First-principles data

According to r2SCAN, rhombohedral Mn3Co4 (space group #148) has a calculated band gap of 0.0 eV. At the r2SCAN level, monoclinic LaSiP3 (space group #4) shows a density of 3.90 g/cm³, an energy above competing phases of -21 meV/atom and a cohesive energy of 4.62 eV/atom. At the r2SCAN level, trigonal Co3Be2P (space group #164) shows a density of 7.00 g/cm³, an energy above competing phases of 5 meV/atom, a cohesive energy of 4.58 eV/atom and a states at Fermi level of 0.30 per eV per atom. At the r2SCAN level, cubic MgRuCuGa (space group #216) shows a bulk modulus of 143 GPa.